We ran r²SCAN on Cs3As (Cmcm) and found that its E_f is -0.40 eV/atom.

When MnCo2Ga5 (P42/m) is calculated with r²SCAN, the E_f is -0.18 eV/atom.

When Zr4VOs5 (P4/m) is calculated with GGA-PBE, the E_f is -0.41 eV/atom.

When RbPd2AuO4 (I4/mmm, #139) (no spin) is calculated with r²SCAN, the E_f is -0.59 eV/atom.

When TlLaO2 (R-3m, #166) is calculated with r²SCAN+rVV10, the E_f is -2.48 eV/atom.

When LiBO2 (P21/c) is measured, the formation enthalpy is -1032.2 kJ/mol (298.15 K). We ran r²SCANh on tetragonal lithium metaborate and found that its E_f is -2.59 eV/atom.

We ran r²SCAN on YScIn (Pnma) (no spin) and found that its E_f is -0.46 eV/atom.

We ran r²SCAN on RbCr5S8 (C2/m) and found that its E_f is -1.15 eV/atom.